Within r2SCAN+rVV10, the reaction GeH3Cl(g) → GeH3* + Cl* (dissociative adsorption) at two bonded surface atoms (bare Ge and bare Ge) on otherwise H-covered Ge(110) (1.36 nm² cell) is found to have a R(Ge-Ge) in the transition-state geometry, new bond of 3.01 Å, a d(Cl–Ge) at the TS (bond formed) of 2.41 Å, a R(Ge-Cl) in the transition-state geometry, bond broken of 2.44 Å and a lower bound on the size of the imaginary frequency along the reaction coordinate at the TS of 167 1/cm.